Calculations on the (111) surface of Zr3Mg (space group Pm-3m) (7.7 Å film) with PBEsol yield a surface energy γ of 1.68 J m-2.
With PBE, we obtain for the (001) surface of MoPt2 (space group Immm) (12.5 Å film) a surface energy γ of 2.25 J m-2.
With RPBE, we obtain for GaScAl2Mg6O12 (space group Pm) an effective mass of electrons of 0.35 m_e.
With rev-vdW-DF2, we obtain for CdRbBr3 (space group Pm-3m) an effective mass of electrons of 0.15 m_e.
With r²SCAN, we obtain for S substituting for N (next to 6 Zr) in ZrTiVN3 (space group P-3m1) (16.7% S) a mean density of states in a window of roughly ±0.4 eV centred on EF of 0.629 states/eV per atom.
With vdW-DF-cx, we obtain for a freestanding sheet of VBiC2 (space group P3m1) (2 layers) a mean density of states in a window of roughly ±0.2 eV centred on EF of 0.523 states/eV per atom.
Calculations on the (010) surface of W3SiGe5 (space group Fmm2) (21.2 Å film) with BLYP yield an E_vac − EF of 4.02 eV.
With PBEsol, we obtain for the (10-10) surface of BiIn (space group P63/mmc) (3.6 Å film) (remark: doubtful) a mean density of states in a window of roughly ±0.2 eV centred on EF of 0.505 states/eV per atom.